Calculated properties

crystal; symmetry; system; method; remark; result; measured
MnCr2SiSe6; R3, No. 146; -2% (0001) biaxial strain; r2SCAN; -; net moment 1.10 μB/atom; -
C30H16N9; P-1; at 2 GPa; r2SCAN+D3(BJ); -; "density 1.546 g/cm³; mean distance to the nearest neighbour 1.155 Å; shortest distance from N to its first shell of neighbours 1.158 Å; longest distance from N to its first shell of neighbours 1.471 Å; change in volume -11.91 %"; -
β-Cu2As2O7; -; ε = +1.6% along [001], all other strain components zero; PBEsol; -; computed band gap 0.00 eV; -
PuSn; Fm-3m, No. 225; -; PBEsol; not the ground state; "density of states within about 0.2 eV of the Fermi level 4.938 states/eV per atom; mean Fermi velocity 1.088 10⁵ m/s; spin polarisation near the Fermi level 72.00 %; elastic constant C11 161.6 GPa; elastic constant C12 5.80 GPa; elastic constant C44 -9.68 GPa"; -
δ-VPO5; -; +2% uniaxial deformation along [001]; PBEsol; -; static permittivity 12.0; -
CeSF; P4/nmm; -; mTASK; -; net moment 0.33 μB/atom; -
Sc3AlN4; R-3m; -; r2SCAN; -; "density 4.242 g/cm³; mean distance to the nearest neighbour 2.188 Å"; -
Sr2GeF8; C2/m, No. 12; -; WC; doubtful: it includes the strain energy of another functional's geometry; energy of formation -3.47 eV/atom; -
TaAgGa2; P4/mmm, No. 123; constrained to the TaCuGa2 lattice; PET-OMat-S (machine-learned potential); -; bulk modulus 217 GPa; -
Au3InBi; P3m1, No. 156; +1% (0001) biaxial strain; OFR2; -; volume 22.7 Å³/atom; -
H2Cd2O3; P-3m1, No. 164; -; GW (G0W0 from r2SCAN); -; computed band gap 2.07 eV; -
C8H18N2Te4; C2/m, No. 12; +1.5% equibiaxial strain in (100), other strain components zero; HSE06+D3(BJ); -; computed band gap 1.39 eV; -
In2Ga5P7; R3m, No. 160; +1.5% uniaxial deformation along [0001]; r2SCAN; -; mean transverse strain -0.284 %; -
Sc5C; R-3m, No. 166; under +4.5% shear between [11-20] and [1-100]; r2SCAN; -; "density of states within about 0.2 eV of the Fermi level 1.356 states/eV per atom; energy relative to the unstrained cell 5.999 meV/atom; shear stress 1.965 GPa"; -
BaAu4Bi4; I4/m, No. 87; -; PET-OMat-S (machine-learned potential); without LO-TO splitting; top optical phonon 131 cm-1; -
Cd7Al; Fm-3m; -; PBEsol; -; lowest optical phonon at the zone centre (negative if imaginary) 47.54 cm⁻¹; -
LaRu3B2; P6/mmm, No. 191; -; PBEsol; -; energy of formation -0.41 eV/atom; -
CsNaBi2Ti4O12; Amm2, No. 38; -0.5% (001) biaxial strain; r2SCAN; -; volume 13.9 Å³/atom; -
Cd3HgS2Te2; R3m, No. 160; -; HISS+SOC; -; "computed smallest direct gap 0.494 eV; hole mass (harmonic mean over directions) 0.168 m_e"; -
GaAl6NAs6; Cm, No. 8; constrained to the GaAl6NP6 lattice; r2SCAN; -; computed band gap 0.74 eV; -
Ca2LaInS4; P2/m, No. 10; -; r2SCAN; -; volume 25.6 Å³/atom; -
Sn8TeSe7; Cm; on the lattice of Sn8TeS7; HSE06; -; computed band gap 0.52 eV; -
Au5Al3; Cmmm, No. 65; -; HSE06; -; computed band gap 0.00 eV; -
NbWSe2Te2; P3m1; +1% biaxial strain in the (0001) plane, other dimensions held; r2SCAN+rVV10; -; "mean distance to the nearest neighbour 2.658 Å; shortest distance from Te to its first shell of neighbours 2.724 Å; longest distance from Te to its first shell of neighbours 2.801 Å"; -
RbScGaF7; Amm2, No. 38; -2.4% uniaxial deformation along [001]; HSE06; -; computed band gap 7.29 eV; -
Fe2Ni9Pb; P4/mmm, No. 123; -; mBEEF; -; "density of states within about 0.4 eV of the Fermi level 0.577 states/eV per atom; spin polarisation near the Fermi level -51.75 %; largest spin moment on one atom 3.180 μB"; -
Na4SrAs2; R-3m, No. 166; -; PET-MAD-S 1.6 (machine-learned potential); -; energy of formation -0.74 eV/atom; -
PdAuAgSn2; P3m1, No. 156; -; PBEsol+DMFT; -; "largest lasting moment of a d shell in the paramagnet 0.014 μB; largest instantaneous moment of a d shell 0.676 μB; mass enhancement of the quasiparticles 1.005"; -
Sr3MgZr4O12; P-42m, No. 111; -; r2SCAN; -; computed smallest direct gap 4.306 eV; -
RuCo2NiAl2; P3m1, No. 156; -; GAM; doubtful; energy of formation -0.28 eV/atom; -
PdNiSn4; P4/mmm, No. 123; +1.5% uniaxial deformation along [001]; r2SCAN; -; "lattice constant a 4.454 Å; lattice constant c 6.522 Å; density 8.214 g/cm³; mean distance to the nearest neighbour 2.736 Å; shortest distance from Sn to its first shell of neighbours 2.723 Å; longest distance from Sn to its first shell of neighbours 3.387 Å"; -
MoRu; Pm-3m; -; PBEsol; -; computed band gap 0.00 eV; Mo0.5Ru0.5 (alloy): band gap = 0 eV (a metal, no gap)